harmonic phonons (r²SCAN+U, with PBEsol+U's Born charges) run on Ca₃Mn₂Si₃O₁₂ [I4₁/a] finished: root-mean-square displacement of O along one axis at 298 K by r2SCAN+U = 0.077 Å, mean frequency of O's phonons by r2SCAN+U = 485 cm⁻¹
harmonic phonons (r²SCAN+U, with PBEsol+U's Born charges) run on garnet-type Mn₃Al₂Ge₃O₁₂ finished: root-mean-square displacement of O along one axis at 298 K by r2SCAN+U = 0.078 Å, mean frequency of O's phonons by r2SCAN+U = 478 cm⁻¹